{"formula": "monoclinic HfO2", "sg": "P21/c", "case": "Se on O's site, on the O site with 4 Hf neighbours at a mean 2.20 Å, net spin 0 μB at charge +6 and 1 μB at charge +5, in a metastable form at charge +6", "xc": "DD-r2SCAN", "remark": "it has rearranged away from the named sites; one charge is never the lowest (negative U); an unsure charge correction", "mass-weighted displacement ΔQ between charge states +6 and +5 [amu^½ Å]": 8.98, "peak atomic displacement for the +6/+5 charge-state pair [Å]": 0.69}